{"compound": "trigonal Tl6SeS2", "space_group": "P31m", "method": "r2SCAN+rVV10 shifted to the HSE06 gap", "real part of the refractive index at 589 nm with the electric field perpendicular to c": 4.32, "refractive index nc at 589 nm": 5.07}
{"compound": "monoclinic LaCuSnS3", "space_group": "P21/m", "method": "r2SCAN meta-GGA", "average Bader volume of La [Å^3]": 21.0, "average Bader volume of Cu [Å^3]": 12.9, "average Bader volume of Sn [Å^3]": 24.6, "average Bader volume of S [Å^3]": 26.9}
{"compound": "BaSr2LaSe4", "space_group": "P2/m", "method": "r2SCAN+rVV10", "average Bader volume of Ba [Å^3]": 26.8, "average Bader volume of Sr [Å^3]": 19.8, "average Bader volume of La [Å^3]": 24.3, "average Bader volume of Se [Å^3]": 39.1}
{"compound": "orthorhombic LaPtZnGa2", "space_group": "Imm2", "method": "r2SCAN meta-GGA", "absorptive part of the interband relative permittivity at 0.5 eV": 51, "absorptive part of the interband relative permittivity at 0.75 eV": 41, "absorptive part of the interband relative permittivity at 1 eV": 41, "absorptive part of the interband relative permittivity at 1.25 eV": 31, "absorptive part of the interband relative permittivity at 1.5 eV": 26, "absorptive part of the interband relative permittivity at 2 eV": 16}
{"compound": "hexagonal tellurium trioxide", "space_group": "P6322", "method": "r2SCAN shifted to the HSE06 gap", "real part of the refractive index at 589 nm with the electric field perpendicular to c": 2.32, "refractive index nc at 589 nm": 2.37}
{"compound": "orthorhombic Ti2GaAl5", "space_group": "Pbam", "method": "r2SCAN meta-GGA", "small-sphere absorption in water over the 400–700 nm range [μm²/μm³]": 14, "small-sphere absorption in water over the 700–1350 nm range [μm²/μm³]": 7.8}
{"compound": "tetragonal Hf2RuIn", "space_group": "P4/mmm", "method": "r2SCAN meta-GGA", "electronic density of states at the Fermi level N(EF) [per eV per atom]": 0.66}
{"compound": "tetragonal Mg2FeRh4Sn", "space_group": "P4/mmm", "method": "r2SCAN meta-GGA", "average volume per atom [Å3/atom]": 15}
{"compound": "tetragonal Li2CaLuF8", "space_group": "I-4", "method": "r2SCAN meta-GGA", "average Bader volume of Li [Å^3]": 3.0, "average Bader volume of Ca [Å^3]": 11.1, "average Bader volume of Lu [Å^3]": 10.7, "average Bader volume of F [Å^3]": 14.2}
{"compound": "monoclinic Na2OsO5", "space_group": "Cc", "method": "HSE06 hybrid DFT", "calculated band-gap energy [eV]": 2.9}
{"compound": "hexagonal ScZrCu4Ga2", "space_group": "P-6m2", "method": "r2SCAN meta-GGA", "resistivity–mean free path product along the worst axis [×10⁻¹⁶ Ω m²]": 25.1}
{"compound": "monoclinic C16H14N2O6S2", "space_group": "P21/c", "method": "r2SCAN+rVV10", "nearest-neighbour bond length d(H–N) [Å]": 1.02, "nearest-neighbour bond length d(C–H) [Å]": 1.08, "nearest-neighbour bond length d(C–O) [Å]": 1.22, "shortest C–C distance [Å]": 1.33, "nearest-neighbour bond length d(O–S) [Å]": 1.43}
{"compound": "orthorhombic Ni6ZnGa5", "space_group": "Cmmm", "method": "r2SCAN meta-GGA", "gallium 4p occupation number per atom": 2.5, "centre of gravity of the occupied Ga 4p states with respect to the Fermi energy [eV]": -4.68}
{"compound": "monoclinic C12H7N3OS", "space_group": "Cc", "method": "r2SCAN+rVV10", "E_form [eV atom⁻¹]": 0.0}
{"compound": "tetragonal manganese metasilicate garnet", "method": "r2SCAN+U", "electron effective mass [m_e]": 0.42}
{"compound": "orthorhombic FrMgAuS2", "space_group": "Cmme", "method": "r2SCAN+rVV10 shifted to the HSE06 gap", "direct absorption onset at α = 1 μm⁻¹ [eV]": 3.21, "calculated absorption onset relative to the band gap [eV]": 0.29, "direct absorption onset at α = 10 μm⁻¹ [eV]": 3.97, "direct contribution to the absorption coefficient at 589 nm [per μm]": 0.00, "ideal solar cell efficiency for a 0.5 μm thick absorber with direct absorption only [%]": 3.2}
{"compound": "monoclinic Na2LaNpO6", "space_group": "P21/c", "method": "r2SCAN meta-GGA", "energy above hull (E_hull) [meV/atom]": 53, "energy of cohesion [eV atom⁻¹]": 5.52, "crystallographic density Dx [g/cm³]": 5.91, "SOC-corrected formation energy [eV atom⁻¹]": -2.812}
{"compound": "SrPd6Bi4", "space_group": "P-6m2", "method": "r2SCAN meta-GGA", "plasma frequency ωp [eV]": 3.99, "rms electron group velocity at EF [×10⁵ m/s]": 5.45, "product of resistivity and mean free path [×10⁻¹⁶ Ω m²]": 17.8, "lowest plasma frequency ωp [eV]": 3.68, "maximum plasma frequency [eV]": 4.53, "ρλ along the most favorable axis [×10⁻¹⁶ Ω m²]": 14.5}
{"compound": "orthorhombic GeSbTe", "space_group": "Pnna", "method": "r2SCAN+rVV10 shifted to the HSE06 gap", "refractive index at 589 nm for light polarized along a": 4.12, "refractive index along the b axis at 589 nm": 4.26, "refractive index nc at 589 nm": 4.11}
{"compound": "trigonal YGa2Ge2", "space_group": "P-3m1", "method": "r2SCAN meta-GGA", "lightness in the CIE L*a*b* color space": 79, "a* value": -1, "b* coordinate in CIELAB colour space": 0.00, "chroma C*": 1}
{"compound": "monoclinic Mg5MnO6", "space_group": "C2/m", "method": "r2SCAN+U", "nearest-neighbour bond length d(Mg–O) [Å]": 2.07, "nearest-neighbour bond length d(Mn–O) [Å]": 2.17}
{"compound": "orthorhombic MgMn3Se4", "space_group": "Pmn21", "method": "r2SCAN+rVV10 shifted to the HSE06 gap", "n∞": 2.31, "electronic contribution to the dielectric constant": 5.34, "refractive index at 589 nm": 2.45, "optical anisotropy Δn in the long-wavelength limit": 0.025, "birefringence value (Δn) at λ = 589 nm": 0.036, "constringence": 12}
{"compound": "Y4Co3Ga16", "space_group": "P4/mmm", "method": "r2SCAN meta-GGA", "wavelength of the dip in R(λ) [nm]": 600, "reflectance at the dip minimum [%]": 57}
{"compound": "hexagonal ScHf5", "space_group": "P-62m", "method": "r2SCAN meta-GGA", "absorptive part of the interband relative permittivity at 0.5 eV": 30, "absorptive part of the interband relative permittivity at 0.75 eV": 36, "absorptive part of the interband relative permittivity at 1 eV": 43, "absorptive part of the interband relative permittivity at 1.25 eV": 30, "absorptive part of the interband relative permittivity at 1.5 eV": 23, "absorptive part of the interband relative permittivity at 2 eV": 22}
{"compound": "cubic Na3SbSe3", "space_group": "P213", "method": "r2SCAN+rVV10", "bulk-to-shear modulus ratio": 1.80, "speed of sound (longitudinal) [km/s]": 3.21, "transverse sound velocity [km/s]": 1.81, "mean sound velocity vm [km/s]": 2.01, "ΘD [K]": 204, "theoretical minimum κL [W/mK]": 0.44}
{"compound": "AsP3", "space_group": "Pm", "method": "r2SCAN+rVV10", "electron effective mass along an axis tilted 2 degrees from [10−1] [m_e]": 0.074, "electron effective mass along an axis tilted 10 degrees from [101] [m_e]": 0.17, "electron effective mass along b [m_e]": 1.2}
{"compound": "rhombohedral RbBa3TaO6", "space_group": "R-3c", "method": "r2SCAN meta-GGA", "electric field gradient (EFG) Vzz at rubidium nuclei [×10²¹ V/m²]": -20.4, "asymmetry parameter of the electric field gradient at Rb": 0.00, "abs(CQ) for Rb [MHz]": 65.8, "frequency of the uppermost Rb NQR line [MHz]": 32.9, "electric field gradient (EFG) Vzz at barium nuclei [×10²¹ V/m²]": -19.5, "asymmetry parameter of the electric field gradient at Ba": 0.08}
{"compound": "triclinic C32H32N2O2", "space_group": "P-1", "method": "r2SCAN+rVV10", "hole effective mass at 12° from the b axis [m_e]": 0.31, "hole effective mass at 20 degrees from the crystallographic a direction [m_e]": 3.6, "hole effective mass mh* at 3° from the (001) normal [m_e]": 14}
{"compound": "tetragonal HfIrAl5", "space_group": "P4/mmm", "method": "r2SCAN meta-GGA", "ħω_p (intraband, unscreened) [eV]": 5.41, "lowest principal unscreened plasma frequency [eV]": 4.16, "energy of the lowest-lying plasmon [eV]": 17.34, "solar energy absorption of an opaque layer [%]": 43, "fraction of daylight transmitted by a 10-nm-thick film [%]": 26, "hyperbolic spectral bandwidth Δ(ħω) [eV]": 0.00}
{"compound": "cubic LaZn3Ti4O12", "space_group": "Im-3", "method": "r2SCAN+U", "asymmetry parameter of the electric field gradient at Ti": 0.00, "abs(CQ) for Ti [MHz]": 11.9, "frequency of the uppermost Ti NQR line [MHz]": 2.55, "electric field gradient (EFG) Vzz at oxygen nuclei [×10²¹ V/m²]": -2.11, "asymmetry parameter of the electric field gradient at O": 0.69, "abs(CQ) for O [MHz]": 1.31}
{"compound": "orthorhombic BaSb2Xe5F22", "space_group": "Fmmm", "method": "r2SCAN meta-GGA", "calculated band-gap energy [eV]": 3.4}
{"compound": "hexagonal Sc8RhGa3", "space_group": "P63mc", "method": "r2SCAN meta-GGA", "plasma frequency ωp [eV]": 0.45, "rms electron group velocity at EF [×10⁵ m/s]": 1.46, "product of resistivity and mean free path [×10⁻¹⁶ Ω m²]": 387, "lowest plasma frequency ωp [eV]": 0.35, "maximum plasma frequency [eV]": 0.50, "ρλ along the most favorable axis [×10⁻¹⁶ Ω m²]": 338}